DFT results

crystal; symmetry; system; method; remark; result
In₂O₃ (amorphous); -; "O atom (bonded to 4 In; 3.02 Å from the defect) at interstitial H (charge -1; as H on metal; nearest metals In at 1.9 Å, In at 2.0 Å, In at 2.8 Å, In at 2.8 Å and In at 3.3 Å)"; r²SCAN; "not checked against measurements; a learned potential made the glass; usually not the lowest form at this charge; without the cell's charged background, about 0.2 eV higher per unit of positive charge; with the core hole its sign may differ"; "O 1s binding energy shift in the initial-state approximation, relative to the O mean in the pristine film 0.23 eV; initial-state O 1s core-level binding energy shift relative to the same atom in the defect-free structure -0.17 eV"
Ca₂MgPd₂; Immm, no. 71; -; PBEsol + Boltzmann transport; the same calculation in r2SCAN missed its lab check; "ρph along the a axis at 373 K 7.27 μΩ·cm; phonon-limited electrical resistivity along b at 373 K 8.56 μΩ·cm; ρph along the c axis at 373 K 10.6 μΩ·cm; direction-averaged phonon-limited resistivity at 373 K 8.60 μΩ·cm"
aqueous [Pb(SO4)(H2O)3]; -; "seesaw, singlet, ligand bound by 1 sulfuryl O; ligand, in any protonation state: sulfate"; B3LYP-D4/C-PCM with 12 explicit outer waters; -; "mean bond length from Pb to the ligand's sulfuryl O 2.443 Å; mean Pb–O(water) bond distance 2.527 Å; number of H-bonds donated by the solute to the outer waters 4; count of accepted hydrogen bonds from outer-sphere water 6"
wurtzite-type Al₀.₆₇Sc₀.₃₃N with lanthanum substituted on 8.33% of the cation sites; -; (0001) film at -2% biaxial strain, one quasi-random Al28Sc16La4N48 cell, single domain; r²SCAN; not checked against measurements; "piezoelectric modulus e33 1.86 C m⁻²; piezoelectric modulus e31 -0.65 C m⁻²; piezoelectric modulus e15 -0.58 C m⁻²; thin-film piezoelectric stress constant e31,f (clamped) -1.56 C m⁻²"
Ir; Fm3̄m, no. 225; under a constant hydrostatic pressure of 8 GPa, in shear on (111) along [11-2], other stresses relaxed, stress and strain counted from the hydrostatic state; r²SCAN; -; "frequency of the softest non-translational phonon mode in a small supercell under 7% shear strain (negative values denote imaginary modes) 2.41 THz; frequency of the softest non-translational phonon mode in a small supercell under 10.5% shear strain (negative values denote imaginary modes) 1.03 THz"
clean TiSi₂(001) with the C54 structure; -; "reaction [C4H9O3P]H* + MoCl5 → [C4H9O3P]MoCl4* + HCl at a full inhibitor layer of butylphosphonic acid (bound by BuPO3H2 → PC4H10O3* + H*; 3.8 per nm²), 1.57 nm² cell, gas at 10 Pa"; transition-state theory on optB88-vdW//r2SCAN+rVV10; "not checked against measurements; each molecule is taken to wait as the bound ion; from a constrained structure, not a true saddle; the constraint may raise the top; the products lie above the transition state; the slab has a lower form; with estimated vibrations"; log10 of the reactive sticking probability at 400 °C -2.5
six-coordinate site of α-AlF₃(011̄2); -; ligand transfer F* + HCl → Cl* + HF, which hands Cl to a top Al atom (originally bonded to 6 F), 1.92 nm² cell; rev-vdW-DF2//r2SCAN+rVV10; not checked against measurements; "energy of adsorption before the reaction step (negative if bound) -0.94 eV; reaction energy from the separated reactants to the separated products 0.35 eV; energy of reaction from the isolated reactants to the adsorbed products, without desorption -0.94 eV; energy to desorb the gaseous product 1.29 eV"
Ge; Fd3̄m, no. 227; Pd interstitial at the (111) intrinsic stacking fault, charge 0, relative to its lowest site in the bulk; HSE06 on r2SCAN geometries (VASP); "not checked against measurements; the reference site may not be converged"; site energy ΔE for 6-fold Ge coordination, 0.0 Å from the central plane of the planar defect -0.185 eV
hydroxylated α-cristobalite SiO₂(101) with 4.9 single silanols per nm²; -; "reaction O-SiMe3* + O3 → O-SiMe2(OOOMe)* (oxidant's insertion; following O-H* + SiMe3(NMe2) → O-SiMe3* + HNMe2; the grafted Si is bonded to one O of the surface), 1.63 nm² cell"; transition-state theory on RPBE//r2SCAN+rVV10; "not checked against measurements; one determinant describes ozone poorly"; "log10 r (r in s⁻¹ per free site), from the gas phase at 1 Torr and 100 °C -17.9; log10 r (r in s⁻¹ per free site), from the gas phase at 1 Torr and 200 °C -13.9; log10 r (r in s⁻¹ per free site), from the gas phase at 1 Torr and 300 °C -11.2; log10 r (r in s⁻¹ per free site), from the gas phase at 1 Torr and 400 °C -9.3"
Al₂O₃/GaN(0001) interface with a nearby nitrogen vacancy; -; 6.2 Å into the GaN from interface 2, the N face, (000-1), of GaN against Al2O3, at a site bonded to 4 Ga; HSE06; "one site in one model; a metastable level; this method missed its lab check"; "(+3/+2) charge transition level above the VBM of GaN 0.43 eV; Ec − E(+3/+2), GaN 2.78 eV; defect level (+3/+2) above EV of a-Al₂O₃ 1.93 eV; (+3/+2) charge transition level below the CBM of amorphous Al₂O₃ 3.51 eV; (+2/+1) charge transition level above the VBM of GaN 0.35 eV; Ec − E(+2/+1), GaN 2.86 eV"
amorphous In-Ga-Zn oxide (In:Ga:Zn = 3:1:1); -; "O vacancy (charge +1; the missing O was bonded to 2 In, 1 Ga and 1 Zn; nearest metals Ga at 1.9 Å, In at 2.4 Å, In at 2.5 Å, Zn at 2.5 Å and In at 3.6 Å)"; LAK on r2SCAN geometries; "not checked against measurements; a learned potential made the glass; it may ionize in a larger cell; this form is never the stable one in HSE06"; "standard deviation of the complete electron paramagnetic resonance line shape from hyperfine coupling to indium, gallium and hydrogen nuclei 79.1 mT; standard deviation of the complete electron paramagnetic resonance line shape from hyperfine coupling to all indium, gallium and hydrogen nuclei but the single largest contributor 45.0 mT; participation ratio (PR) of the spin density as a fraction of a roughly 170-atom cell 0.065"
wurtzite CoO(0001) with 5.7 bridging OH per nm² (a model of cobalt's native oxide); -; "reaction MoO2Cl2 → MoO2Cl* + Cl* at a full inhibitor layer of acetic acid (bound by AcOH + OH* → C2H3O2* + H2O; 5.7 per nm²), 1.40 nm² cell"; rev-vdW-DF2//r2SCAN+rVV10; "not checked against measurements; from a constrained structure, not a true saddle; this method nearly closes the oxide's gap"; "ETS relative to the separated reactants 1.20 eV; TS energy on the inhibited surface relative to that on the uninhibited surface, each at its best site 3.27 eV"